Computed values

1. C6* (chain) → CCCCC* + C* on Al-terminated RuAl(100), chain-C6: a chain of bare carbon atoms: optB88-vdW//rev-vdW-DF2 (remark: the same calculation in rev-vdW-DF2 missed its lab check) transition-state energy relative to the adsorbed reactant 1.69 eV